* amorphous In-Ga-Zn oxide (In:Ga:Zn = 3:1:2), Zn atom (neighbours O at 2.02, 2.06, 2.09, 2.17 and 2.19 Å; H at 1.92 Å; nearest metal Ga at 2.84 Å; 1.92 Å from the defect) at interstitial H (charge 0; as H on metal; nearest metals Zn at 1.9 Å, In at 2.0 Å, Ga at 2.6 Å, In at 2.9 Å and Zn at 3.0 Å): DFT-r2SCAN (remark: a learned potential made the glass; the structure isn't a minimum in HSE06; the isotropic part lacks core polarization; this form is never the stable one in HSE06) isotropic value of the ⁶⁷Zn hyperfine A tensor -34.8 MHz, principal ⁶⁷Zn HFCC (smallest in magnitude) -23.9 MHz, intermediate-magnitude principal value of the ⁶⁷Zn hyperfine tensor -35.2 MHz, principal value of A(⁶⁷Zn) with the largest magnitude -45.3 MHz
* a-In–Ga–Zn–O with cation ratio In:Ga:Zn = 2:1:2, Zn atom (neighbours O at 1.93, 1.94 and 2.11 Å; nearest metal In at 3.00 Å; 1.89 Å from the defect) at an O vacancy (charge +1; the missing O was bonded to 2 In, 1 Ga and 1 Zn; nearest metals Ga at 1.8 Å, Zn at 1.9 Å, In at 2.7 Å, In at 2.7 Å and Zn at 3.3 Å): DFT-r2SCAN (remark: not checked against measurements; a learned potential made the glass; the isotropic part lacks core polarization; this form is never the stable one in HSE06) isotropic value of the ⁶⁷Zn hyperfine A tensor 217 MHz, principal ⁶⁷Zn HFCC (smallest in magnitude) 208 MHz, intermediate-magnitude principal value of the ⁶⁷Zn hyperfine tensor 209 MHz, principal value of A(⁶⁷Zn) with the largest magnitude 232 MHz
* amorphous indium zinc oxide with an atomic In:Zn ratio of 1:5, Zn atom (neighbours O at 1.97, 2.02, 2.03 and 2.10 Å; H at 1.67 Å; nearest metal Zn at 2.73 Å; 1.67 Å from the defect) at interstitial H (charge 0; as H on metal; nearest metals Zn at 1.7 Å, Zn at 1.7 Å, Zn at 2.5 Å, Zn at 2.9 Å and Zn at 3.0 Å): LAK on r²SCAN geometries (remark: a learned potential made the glass; the structure isn't a minimum in HSE06; the isotropic part lacks core polarization; this form is never the stable one in HSE06) isotropic value of the ⁶⁷Zn hyperfine A tensor -34.3 MHz, principal ⁶⁷Zn HFCC (smallest in magnitude) -20.4 MHz, intermediate-magnitude principal value of the ⁶⁷Zn hyperfine tensor -28.8 MHz, principal value of A(⁶⁷Zn) with the largest magnitude -53.6 MHz
* a-InGaZnO4 (low density, 5.24 g/cc), Zn atom (neighbours O at 1.88, 1.88 and 2.07 Å; H at 1.64 Å; nearest metal Zn at 2.78 Å; 1.64 Å from the defect) at an O vacancy holding two H (charge +1; as two H on metals; the missing O was bonded to 2 Ga and 2 Zn; nearest metals Ga at 1.8 Å, Zn at 2.1 Å, Ga at 2.7 Å, Zn at 3.0 Å and Zn at 3.6 Å): HSE06 on r²SCAN geometries (remark: a learned potential made the glass; the structure isn't a minimum in HSE06; the isotropic part lacks core polarization; this form is never the stable one in HSE06) isotropic value of the ⁶⁷Zn hyperfine A tensor -50.7 MHz, principal ⁶⁷Zn HFCC (smallest in magnitude) -20.3 MHz, intermediate-magnitude principal value of the ⁶⁷Zn hyperfine tensor -57.3 MHz, principal value of A(⁶⁷Zn) with the largest magnitude -74.5 MHz
* amorphous In-Ga-Zn oxide (In:Ga:Zn = 1:1:4), Zn atom (neighbours O at 1.93, 1.96 and 2.02 Å; nearest metal Zn at 2.99 Å; 2.16 Å from the defect) at an O vacancy (charge +1; the missing O was bonded to 1 In, 1 Ga and 2 Zn; nearest metals Ga at 1.8 Å, Zn at 2.2 Å, In at 2.5 Å, Zn at 2.6 Å and Zn at 3.2 Å): LAK on r²SCAN geometries (remark: not checked against measurements; a learned potential made the glass; the isotropic part lacks core polarization; this form is never the stable one in HSE06) isotropic value of the ⁶⁷Zn hyperfine A tensor 85.0 MHz, principal ⁶⁷Zn HFCC (smallest in magnitude) 79.0 MHz, intermediate-magnitude principal value of the ⁶⁷Zn hyperfine tensor 80.0 MHz, principal value of A(⁶⁷Zn) with the largest magnitude 94.0 MHz
* amorphous gallium zinc oxide with an atomic Ga:Zn ratio of 1:2, Zn atom (neighbours O at 1.84, 1.85 and 1.94 Å; nearest metal Zn at 2.74 Å; 2.49 Å from the defect) at an O vacancy (charge +1; the missing O was bonded to 1 Ga and 2 Zn; nearest metals Zn at 1.7 Å, Ga at 1.9 Å, Zn at 2.5 Å, Zn at 3.4 Å and Zn at 3.4 Å): LAK on r²SCAN geometries (remark: not checked against measurements; a learned potential made the glass; the isotropic part lacks core polarization; this form is never the stable one in HSE06) isotropic value of the ⁶⁷Zn hyperfine A tensor -6.7 MHz, principal ⁶⁷Zn HFCC (smallest in magnitude) -5.2 MHz, intermediate-magnitude principal value of the ⁶⁷Zn hyperfine tensor -7.1 MHz, principal value of A(⁶⁷Zn) with the largest magnitude -7.8 MHz
* a-In–Ga–Zn–O with cation ratio In:Ga:Zn = 1:1:2, Zn atom (neighbours O at 1.89, 1.94 and 2.02 Å; nearest metal In at 3.04 Å; 1.84 Å from the defect) at an O vacancy (charge +1; the missing O was bonded to 2 In and 2 Zn; nearest metals Zn at 1.8 Å, In at 2.2 Å, In at 2.5 Å, Zn at 2.6 Å and Ga at 3.3 Å): DFT-r2SCAN (remark: not checked against measurements; a learned potential made the glass; the isotropic part lacks core polarization; this form is never the stable one in HSE06) isotropic value of the ⁶⁷Zn hyperfine A tensor 132 MHz, principal ⁶⁷Zn HFCC (smallest in magnitude) 122 MHz, intermediate-magnitude principal value of the ⁶⁷Zn hyperfine tensor 127 MHz, principal value of A(⁶⁷Zn) with the largest magnitude 146 MHz
* amorphous gallium zinc oxide with an atomic Ga:Zn ratio of 1:5, Zn atom (neighbours O at 1.90, 1.93, 1.98 and 2.02 Å; nearest metal Zn at 2.73 Å; 4.25 Å from the defect) at an O vacancy (charge +1; the missing O was bonded to 1 Ga and 3 Zn; nearest metals Ga at 1.7 Å, Zn at 1.8 Å, Zn at 2.8 Å, Zn at 2.8 Å and Zn at 3.1 Å): HSE06 on r²SCAN geometries (remark: not checked against measurements; a learned potential made the glass; the isotropic part lacks core polarization; this form is never the stable one in HSE06) isotropic value of the ⁶⁷Zn hyperfine A tensor 16.5 MHz, principal ⁶⁷Zn HFCC (smallest in magnitude) 15.6 MHz, intermediate-magnitude principal value of the ⁶⁷Zn hyperfine tensor 15.7 MHz, principal value of A(⁶⁷Zn) with the largest magnitude 18.3 MHz
* amorphous In-Ga-Zn oxide (In:Ga:Zn = 1:2:1), Zn atom (neighbours O at 1.96, 1.96, 1.99 and 2.07 Å; nearest metal Ga at 3.00 Å; 4.67 Å from the defect) at an O vacancy (charge +1; the missing O was bonded to 1 In and 2 Ga; nearest metals Ga at 1.8 Å, Ga at 2.3 Å, In at 3.3 Å, In at 3.3 Å and Ga at 3.5 Å): DFT-r2SCAN (remark: not checked against measurements; a learned potential made the glass; the isotropic part lacks core polarization; this form is never the stable one in HSE06) isotropic value of the ⁶⁷Zn hyperfine A tensor 24.0 MHz, principal ⁶⁷Zn HFCC (smallest in magnitude) 23.1 MHz, intermediate-magnitude principal value of the ⁶⁷Zn hyperfine tensor 23.4 MHz, principal value of A(⁶⁷Zn) with the largest magnitude 25.5 MHz
* amorphous gallium zinc oxide with an atomic Ga:Zn ratio of 1:1, Zn atom (neighbours O at 1.98, 2.00, 2.04 and 2.05 Å; H at 2.03 Å; nearest metal Ga at 2.82 Å; 1.9 Å from the defect) at an O vacancy holding one H (charge 0; as H on metal; the missing O was bonded to 2 Ga and 1 Zn; nearest metals Zn at 1.9 Å, Ga at 1.9 Å, Ga at 2.3 Å, Zn at 3.3 Å and Ga at 3.3 Å): HSE06 on r²SCAN geometries (remark: not checked against measurements; a learned potential made the glass; the isotropic part lacks core polarization; this form is never the stable one in HSE06) isotropic value of the ⁶⁷Zn hyperfine A tensor 7.1 MHz, principal ⁶⁷Zn HFCC (smallest in magnitude) 6.1 MHz, intermediate-magnitude principal value of the ⁶⁷Zn hyperfine tensor 6.4 MHz, principal value of A(⁶⁷Zn) with the largest magnitude 8.7 MHz
* a-In–Ga–Zn–O with cation ratio In:Ga:Zn = 2:1:3, Zn atom (neighbours O at 1.85, 1.93 and 1.99 Å; nearest metal Zn at 2.96 Å; 1.96 Å from the defect) at an O vacancy (charge +1; the missing O was bonded to 1 Ga and 2 Zn; nearest metals Ga at 1.7 Å, Zn at 2.0 Å, Zn at 2.1 Å, Zn at 3.0 Å and Ga at 3.5 Å): HSE06 on r²SCAN geometries (remark: not checked against measurements; a learned potential made the glass; the isotropic part lacks core polarization; this form is never the stable one in HSE06) isotropic value of the ⁶⁷Zn hyperfine A tensor 40.5 MHz, principal ⁶⁷Zn HFCC (smallest in magnitude) 36.0 MHz, intermediate-magnitude principal value of the ⁶⁷Zn hyperfine tensor 37.6 MHz, principal value of A(⁶⁷Zn) with the largest magnitude 47.8 MHz
* amorphous gallium zinc oxide with an atomic Ga:Zn ratio of 2:1, Zn atom (neighbours O at 1.90, 1.94, 1.99 and 2.03 Å; nearest metal Ga at 3.04 Å; 2.77 Å from the defect) at interstitial H (charge 0; as H on metal; nearest metals Zn at 1.7 Å, Zn at 2.8 Å, Ga at 3.2 Å, Ga at 3.3 Å and Ga at 3.4 Å): LAK on r²SCAN geometries (remark: a learned potential made the glass; the isotropic part lacks core polarization; this form is never the stable one in HSE06) isotropic value of the ⁶⁷Zn hyperfine A tensor -11.9 MHz, principal ⁶⁷Zn HFCC (smallest in magnitude) -11.3 MHz, intermediate-magnitude principal value of the ⁶⁷Zn hyperfine tensor -11.6 MHz, principal value of A(⁶⁷Zn) with the largest magnitude -12.8 MHz
* a-In–Ga–Zn–O with cation ratio In:Ga:Zn = 5:1:6, Zn atom (neighbours O at 1.92, 1.93 and 2.04 Å; nearest metal In at 2.88 Å; 1.83 Å from the defect) at an O vacancy (charge +1; the missing O was bonded to 3 In and 1 Zn; nearest metals Zn at 1.8 Å, In at 2.3 Å, In at 2.5 Å, In at 2.8 Å and In at 2.9 Å): LAK on r²SCAN geometries (remark: not checked against measurements; a learned potential made the glass; it may ionize in a larger cell; the isotropic part lacks core polarization; this form is never the stable one in HSE06) isotropic value of the ⁶⁷Zn hyperfine A tensor 218 MHz, principal ⁶⁷Zn HFCC (smallest in magnitude) 209 MHz, intermediate-magnitude principal value of the ⁶⁷Zn hyperfine tensor 211 MHz, principal value of A(⁶⁷Zn) with the largest magnitude 235 MHz
* amorphous In-Zn oxide (In:Zn = 1:3), Zn atom (neighbours O at 1.94, 1.96 and 1.98 Å; nearest metal Zn at 2.93 Å; 1.8 Å from the defect) with the most spin in its sphere at an O vacancy (charge +1; the missing O was bonded to 1 In and 3 Zn; nearest metals Zn at 1.8 Å, Zn at 2.0 Å, Zn at 2.4 Å, In at 2.6 Å and Zn at 3.1 Å): HSE06 on r²SCAN geometries (remark: not checked against measurements; a learned potential made the glass; it may ionize in a larger cell; the isotropic part lacks core polarization; this form is never the stable one in HSE06) isotropic value of the ⁶⁷Zn hyperfine A tensor 205 MHz, principal ⁶⁷Zn HFCC (smallest in magnitude) 196 MHz, intermediate-magnitude principal value of the ⁶⁷Zn hyperfine tensor 198 MHz, principal value of A(⁶⁷Zn) with the largest magnitude 219 MHz
* a-In–Ga–Zn–O with cation ratio In:Ga:Zn = 1:3:2, Zn atom (neighbours O at 1.93, 2.02, 2.03 and 2.32 Å; H at 1.82 Å; nearest metal Ga at 2.96 Å; 1.82 Å from the defect) at an O vacancy holding one H (charge 0; as H on metal; the missing O was bonded to 1 In, 1 Ga and 1 Zn; nearest metals Zn at 1.8 Å, Ga at 1.8 Å, In at 2.5 Å, Ga at 3.1 Å and Zn at 3.2 Å): HSE06 on r²SCAN geometries (remark: not checked against measurements; a learned potential made the glass; the isotropic part lacks core polarization; this form is never the stable one in HSE06) isotropic value of the ⁶⁷Zn hyperfine A tensor 28.1 MHz, principal ⁶⁷Zn HFCC (smallest in magnitude) 26.2 MHz, intermediate-magnitude principal value of the ⁶⁷Zn hyperfine tensor 26.7 MHz, principal value of A(⁶⁷Zn) with the largest magnitude 31.6 MHz
* amorphous In-Ga-Zn oxide (In:Ga:Zn = 1:3:6), Zn atom (neighbours O at 1.97, 2.03, 2.09 and 2.10 Å; H at 1.70 Å; nearest metal Zn at 2.95 Å; 1.7 Å from the defect) at interstitial H (charge 0; as H on metal; nearest metals Zn at 1.7 Å, In at 2.3 Å, Zn at 2.5 Å, Ga at 2.6 Å and Ga at 3.2 Å): HSE06 on r²SCAN geometries (remark: a learned potential made the glass; the structure isn't a minimum in HSE06; the isotropic part lacks core polarization; this form is never the stable one in HSE06) isotropic value of the ⁶⁷Zn hyperfine A tensor -52.9 MHz, principal ⁶⁷Zn HFCC (smallest in magnitude) -36.7 MHz, intermediate-magnitude principal value of the ⁶⁷Zn hyperfine tensor -54.2 MHz, principal value of A(⁶⁷Zn) with the largest magnitude -67.8 MHz
* a-In–Ga–Zn–O with cation ratio In:Ga:Zn = 5:1:3, Zn atom (neighbours O at 1.91, 1.98, 1.99 and 2.32 Å; nearest metal Ga at 2.91 Å; 4.74 Å from the defect) at an O vacancy holding one H (charge 0; as H on metal; the missing O was bonded to 2 In, 1 Ga and 1 Zn; nearest metals In at 2.0 Å, In at 2.0 Å, In at 2.6 Å, In at 3.3 Å and Ga at 3.5 Å): HSE06 on r²SCAN geometries (remark: not checked against measurements; a learned potential made the glass; the structure isn't a minimum in HSE06; it may ionize in a larger cell; the isotropic part lacks core polarization; this form is never the stable one in HSE06) isotropic value of the ⁶⁷Zn hyperfine A tensor 37.7 MHz, principal ⁶⁷Zn HFCC (smallest in magnitude) 37.1 MHz, intermediate-magnitude principal value of the ⁶⁷Zn hyperfine tensor 37.1 MHz, principal value of A(⁶⁷Zn) with the largest magnitude 39.0 MHz
* a-In–Ga–Zn–O with cation ratio In:Ga:Zn = 4:1:1, Zn atom (neighbours O at 1.92, 1.93, 1.97 and 2.13 Å; nearest metal Zn at 3.09 Å; 2.26 Å from the defect) at interstitial H (charge 0; as H on metal; nearest metals Zn at 1.8 Å, Zn at 2.3 Å, Zn at 2.3 Å, Ga at 2.3 Å and Ga at 2.5 Å): LAK on r²SCAN geometries (remark: a learned potential made the glass; the structure isn't a minimum in HSE06; the isotropic part lacks core polarization; this form is never the stable one in HSE06) isotropic value of the ⁶⁷Zn hyperfine A tensor -13.4 MHz, principal ⁶⁷Zn HFCC (smallest in magnitude) -12.1 MHz, intermediate-magnitude principal value of the ⁶⁷Zn hyperfine tensor -13.7 MHz, principal value of A(⁶⁷Zn) with the largest magnitude -14.3 MHz
* amorphous gallium zinc oxide with an atomic Ga:Zn ratio of 5:1, Zn atom (neighbours O at 1.93, 1.96, 2.02 and 2.24 Å; nearest metal Ga at 2.89 Å; 4.42 Å from the defect) at an O vacancy holding one H (charge 0; as H on metal; the missing O was bonded to 3 Ga; nearest metals Ga at 1.9 Å, Ga at 1.9 Å, Ga at 2.0 Å, Ga at 3.6 Å and Zn at 3.7 Å): HSE06 on r²SCAN geometries (remark: not checked against measurements; a learned potential made the glass; the isotropic part lacks core polarization; this form is never the stable one in HSE06) isotropic value of the ⁶⁷Zn hyperfine A tensor 15.0 MHz, principal ⁶⁷Zn HFCC (smallest in magnitude) 14.2 MHz, intermediate-magnitude principal value of the ⁶⁷Zn hyperfine tensor 14.3 MHz, principal value of A(⁶⁷Zn) with the largest magnitude 16.6 MHz
* amorphous In-Zn oxide (In:Zn = 1:2), Zn atom (neighbours O at 1.96, 2.00, 2.00 and 2.02 Å; H at 1.76 Å; nearest metal Zn at 2.88 Å; 1.76 Å from the defect) at an O vacancy holding two H (charge +1; as two H on metals; the missing O was bonded to 2 In and 2 Zn; nearest metals Zn at 1.9 Å, In at 2.1 Å, In at 2.3 Å, Zn at 3.0 Å and Zn at 3.4 Å): LAK on r²SCAN geometries (remark: a learned potential made the glass; the isotropic part lacks core polarization; this form is never the stable one in HSE06) isotropic value of the ⁶⁷Zn hyperfine A tensor -35.6 MHz, principal ⁶⁷Zn HFCC (smallest in magnitude) -17.6 MHz, intermediate-magnitude principal value of the ⁶⁷Zn hyperfine tensor -38.2 MHz, principal value of A(⁶⁷Zn) with the largest magnitude -51.0 MHz